{"compound": "IrHf2(100) slab", "space_group": "I4/mmm", "system": "slab thickness = 8.1 Å", "method": "PBEsol", "theoretical band-gap energy [eV]": 0.0}
{"compound": "NbCoC2", "space_group": "P4/mmm", "method": "HSE06", "near-Fermi-level density of states (DOS, window half-width ≈ 0.4 eV) [states/eV per atom]": 0.238, "VRH shear modulus G [GPa]": 174.5, "Young's modulus (Voigt–Reuss–Hill average) [GPa]": 437.8, "mixing energy relative to NbC and CoC in the Fm-3m structure [meV/atom]": 86.56, "Poisson's ratio νH in the Hill approximation": 0.255, "isotropic aggregate VP [km/s]": 8.455}